Calculated properties

A neutral lanthanum vacancy (14-fold site) in rhombohedral La₃Rh₂ intermetallic (R3̄, rhombohedral) (simulation box of 30 atoms) was studied in r²SCAN, where its mean outward NN displacement Δr around the defect equals -0.036 Å and its max. displacement of host atoms equals 0.370 Å.
Within HISS+SOC, the (112̄0) facet of trigonal MgBeZnTe₃ (magnesium beryllium zinc telluride) (P3m1, trigonal) (slab thickness = 4.2 Å) is found to have a theoretical band-gap energy of 3.23 eV.
A (100) film of Hf4Fe (about 12 Å thick, with Sc for the outermost Hf) was studied in r²SCAN, where its density of states within about 0.2 eV of the Fermi energy equals 1.097 states/eV per atom.
Within GGA-PBEsol, the (10-10) surface of Sc4Ru3Ga (R-3m) (5.2 Å film) is found to have a work function Φ of 3.56 eV.